When amorphous Hf66Zr34 oxide is calculated with DFT-r2SCAN (remark: a learned potential made the glass), the static relative permittivity is 21.1.
We ran r2SCAN with HSE06's shift on glassy SiN0.124 (2.416 g/cm3) (remark: a learned potential made the glass; this method failed a lab check: refractive index) and found that its refractive index at 633 nm is 4.140.
When glassy Si–Zn–O (29.1 at.% Si, 6.4 at.% Zn and 64.5 at.% O) is calculated with r2SCAN with HSE06's shift (remark: a learned potential made the glass), the computed Tauc band gap is 5.47 eV and the refractive index at 633 nm is 1.512.
We ran r2SCAN+rVV10 on glassy Hf–Ti–Zr–O (24 at.% Hf, 6.7 at.% Ti, 2.7 at.% Zr and 66.7 at.% O) (remark: a learned potential made the glass) and found that its mass density (ρ) is 8.316 g/cm³, its modulus of elasticity is 151 GPa, its average cation CN is 6.39, its average distance between bonded atoms is 2.083 Å and its formation energy relative to the pure elements is -3.65 eV/atom.